Cs2SrMgBi2 (Pccm) by r2SCAN+rVV10 → formation energy -0.76 eV/atom
ordered CsBa$_{0.5}$Sr$_{0.5}$I$_3$ (P2$_1$/c) by r2SCAN+rVV10 → formation energy -1.91 eV/atom
HfSr$_2$GeO$_6$ (I4/m) by HSE06 → theoretical least direct gap 6.41 eV
Pa$_2$SrO$_6$ (Immm) by r2SCAN → formation energy -3.83 eV/atom
HgAuCs (Pnma) by r2SCAN → density 8.94 g/cm³, energy above competing phases -5 meV/atom, cohesive energy 1.84 eV/atom, states at Fermi level 0.21 per eV per atom
ThNF (P4/nmm) by HSE06 → volume 16.0 Å³/atom
WBaSiN$_4$ (I-4) by PBE → density 5.25 g/cm³, energy above competing phases -19 meV/atom, cohesive energy 5.99 eV/atom
KLaOs4P4 (Cmmm) by r2SCAN+rVV10 → volume 18.4 Å³/atom
In$_2$Eu (P6$_3$/mmc) by r2SCAN → theoretical band gap 0.00 eV
SmN (Fm-3m) by r2SCAN+rVV10 → formation energy -1.82 eV/atom; vs observed: formation enthalpy -330 kJ/mol (rock salt)
CuBeP (P4/nmm) by r2SCAN → volume 12.3 Å³/atom
TaTeSe (Cm) by rev-vdW-DF2 → volume 24.5 Å³/atom
BaCu2Ge2 (I4/mmm), no spin by r2SCAN → volume 20.1 Å³/atom
Ca2Co4GaP3 (Amm2) by r2SCAN → density 5.41 g/cm³, cohesive energy 4.34 eV/atom, states at Fermi level 0.45 per eV per atom
ScCuTl$_2$Br$_6$ (Fm-3m) by r2SCAN+rVV10 → theoretical least direct gap 1.94 eV
CeNaCs$_2$Br$_6$ double perovskite by r2SCAN → formation energy -2.10 eV/atom
Co2(PO4)F (I41/amd) by r2SCAN+U+rVV10 → formation energy -2.08 eV/atom
Sc2AgAl3 (P-6m2) by r2SCAN → density 4.18 g/cm³, energy above competing phases 40 meV/atom, cohesive energy 4.05 eV/atom, states at Fermi level 0.59 per eV per atom
FeVB$_2$O$_6$ (R-3) by PBE → net magnetic moment 0.30 μB/atom
WTi$_2$B$_2$C$_2$ (P-6m2) by r2SCAN+rVV10 → density 8.16 g/cm³, energy above competing phases 104 meV/atom, cohesive energy 7.35 eV/atom, states at Fermi level 0.54 per eV per atom
K$_2$Sb$_2$Si$_5$O$_{16}$ (P1) by r2SCAN → density 4.53 g/cm³, energy above competing phases 271 meV/atom, cohesive energy 5.31 eV/atom
NiCrO3 (R32) by r2SCAN+rVV10 → density 5.67 g/cm³, cohesive energy 5.25 eV/atom, states at Fermi level 0.342 per eV per atom
MnLi$_2$F$_5$ (C2/c) by r2SCAN → formation energy -3.03 eV/atom
PdNaO$_2$ (C2/m) by r2SCAN → density 5.85 g/cm³, energy above competing phases 110 meV/atom, cohesive energy 3.71 eV/atom
Tl$_2$Te$_3$ (C2/c) by DD-r2SCANH with spin-orbit coupling → excess of the least direct gap over the band gap by DD-r2SCANH 0.24 eV
C15 Al$_2$Sr by r2SCAN → net magnetic moment 0.00 μB/atom
Rh$_4$Cu$_3$O$_8$ (C2/m) by r2SCAN → largest atomic moment 0.15 μB, magnetisation 0.06 T, size of the spin polarisation at Fermi level 77 %, lead of parallel spins over the best other order 6 meV per magnetic atom
ZnSc$_2$Ge (Fm-3m) by r2SCAN → formation energy -0.55 eV/atom
LuMn2O5(OH) (Cm) by r2SCAN → largest atomic moment 2.41 μB, magnetisation 0.00 T, lead of parallel spins over the best other order -23 meV per magnetic atom
MoBr$_3$ (C2/m) by rev-vdW-DF2 → formation energy -0.55 eV/atom; vs observed: MoBr3 (phase not stated): formation enthalpy -284 kJ/mol (298 K)
Cu$_3$O$_2$H$_2$F$_4$ (P2$_1$/c) by HSE06 → theoretical band gap 4.04 eV
TiZnLa$_2$O$_6$ (P2$_1$/c) by r2SCANh → formation energy -3.31 eV/atom